[DFT-PBEsol] Sc5Sb4Se (space group I4/m) (remark: without LO-TO splitting): maximum zone-center phonon frequency (no LO-TO splitting) = 238 1/cm
[optB88-vdW] orthorhombic HgBr2 (space group Cmc21, #36), pressure: 4.5 GPa (remark: without LO-TO splitting): maximum zone-center phonon frequency (no LO-TO splitting) = 186 1/cm
[SevenNet-0 (machine-learned potential)] orthorhombic CrOs3Al2 (space group Cmmm, #65) (remark: without LO-TO splitting): maximum zone-center phonon frequency (no LO-TO splitting) = 310 1/cm
[GFN1-xTB (tight binding)] tetragonal ordered In0.2Al0.8P0.8As0.2 (space group I-4, #82) (remark: without LO-TO splitting): maximum zone-center phonon frequency (no LO-TO splitting) = 399 1/cm
[rVV10] triclinic C6H6In2F2O4 (space group P-1, #2) (remark: without LO-TO splitting): maximum zone-center phonon frequency (no LO-TO splitting) = 3322 1/cm
[DFT (LDA)] V2PdAu (space group P4/mmm) (remark: without LO-TO splitting): maximum zone-center phonon frequency (no LO-TO splitting) = 243 1/cm
[PET-OMat-S (machine-learned potential)] CoAgAl2 (space group Fm-3m) (remark: without LO-TO splitting): maximum zone-center phonon frequency (no LO-TO splitting) = 272 1/cm
[DFT-PBEsol] orthorhombic MnZnB (space group Cmmm, #65) (remark: without LO-TO splitting): maximum zone-center phonon frequency (no LO-TO splitting) = 928 1/cm